DFT results

[r2SCAN meta-GGA] AlSi₃N₅ (space group Pm), no spin: volume = 10.5 Å³/atom